DFT results

slab model of the monoclinic ZrO$_{2}$ ($\bar{1}$11) surface (P21/c, free-standing, 6 cation layers), bare, doped with 1 Ti for Zr per 44 Å² cell, dopants in the outermost cation layer / r2SCAN+rVV10 (remark: not checked against measurements) / site-averaged titanium effective coordination number: 3.1 / avg. bond length (Ti): 1.830 Å / average Bader charge of Ti: 2.25 e / average change in host bond vectors far from the dopant sites: 0.00 Å